Nb₅B₆ in Cmmm, no. 65, +0.5% biaxial strain in the (001) plane by r2SCAN meta-GGA → lattice constant a 3.170 Å, lattice constant b 22.91 Å, lattice constant c 3.293 Å, density 7.353 g/cm³, mean distance to the nearest neighbour 2.104 Å, shortest distance from Nb to its first shell of neighbours 2.373 Å
Ba2SrPbTe4 in P2/m by DFT-LDA → energy of formation -1.51 eV/atom